Simulation summary

Task: estimate the SevenNet-0 (machine-learned potential) result for Cu2GaAlOSe3 in P1, triclinic.
Answer: formation energy per atom -0.75 eV/atom